bare Cu(111) surface, surface Cu atom (bonded to 9 Cu, and to O of the adsorbate; level with the adsorbate-free surface's top heavy atom; one of 3 alike) beside intact adsorbed SO2, coverage 1.14 per nm² by RPBE ΔSCF on r2SCAN+rVV10 geometries => Cu 2p3/2 core-level binding energy relative to E_F (calibrated against one experimental peak) 932.49 eV, XPS chemical shift of Cu 2p3/2 from the substrate component -0.32 eV